Simulation summary

- MnFe2Pt3 in P4/mmm: PBEsol (remark: not the ground state) lowest optical phonon at the zone centre (negative if imaginary) 81.67 cm⁻¹
- BiGaO3 in Cm: HISS theoretical band gap 3.88 eV
- As2Se3 in C2/m: rVV10 (remark: without LO-TO splitting) top optical phonon 227 cm⁻¹
- Ta3W2N5 in P-6m2: PBEsol resistivity at 300 K 91.8 μΩ cm
- ordered Sc0.5In0.5N in P4/nmm, (001)-plane biaxial strain: +1.5%: HSE06 theoretical smallest direct gap 1.738 eV
- Mg2CdZnSeS3 in Cm: PBEsol+D3(BJ) (remark: doubtful: it includes the strain energy of another functional's geometry) energy of formation -1.04 eV per atom
- ordered In0.25Al0.75Sb0.25As0.75 in Pm: MACE-MPA-0 (machine-learned potential) volume 26.3 Å³ per atom
- Bi2AsS2 in C2/m: PBEsol volume 24.8 Å³ per atom
- NbCuZn in P-6m2: vdW-DF3-opt1 volume 14.1 Å³ per atom
- Ag3HfF7 in Cm: r2SCAN volume 14.4 Å³ per atom
- CaPd2PSi in I4mm: r2SCAN resistivity at 300 K 25.0 μΩ cm
- ordered In0.5Al0.5Cl3 in C2: LDA (remark: doubtful: it includes the strain energy of another functional's geometry) energy of formation -1.53 eV per atom
- Ba2InO3F in P4/nmm, under biaxial strain of +2% in the (001) plane, other dimensions fixed: r2SCAN mean distance to the nearest neighbour 2.354 Å, shortest distance from F to its first shell of neighbours 2.660 Å, longest distance from F to its first shell of neighbours 3.155 Å
- LiYSeTe in P3m1: WC theoretical smallest direct gap 2.396 eV
- Cr2WRh9 in P-3m1: PBEsol lowest optical phonon at the zone centre (negative if imaginary) 111.0 cm⁻¹
- TaMn in Pm-3m: PBEsol (remark: without LO-TO splitting) top optical phonon 229 cm⁻¹
- ordered Mg0.2Zn0.8Se0.2Te0.8 in Imm2, uniaxial strain ∥ [001]: -1.2%: r2SCAN volume 28.2 Å³ per atom
- CsHgBrI2 in P21/m: PET-MAD-S 1.6 (machine-learned potential) energy of formation -1.18 eV per atom
- Cd5HgSe3Te3 in P3m1: PET-MAD-S 1.6+D3(BJ) (machine-learned potential) shear modulus (Hill average) 10.22 GPa, Young's modulus (Hill average) 28.43 GPa, elastic constant C11 59.22 GPa, elastic constant C12 36.80 GPa, elastic constant C13 31.68 GPa, elastic constant C33 72.72 GPa
- TaMo2Pt in Ama2: PBEsol transverse speed of sound in a polycrystal 2.663 km/s, elastic Debye temperature 354.2 K
- ZrAgAu4 in F-43m: LDA theoretical band gap 0.00 eV
- SrMg2Ti2O7 in Imm2: r2SCAN theoretical band gap 2.62 eV
- ordered Cd0.8Mg0.2S0.8Se0.2 in R3m: HSE06 volume 25.6 Å³ per atom
- Cs2NaScH6 in Fm-3m: PBEsol energy of formation -0.31 eV per atom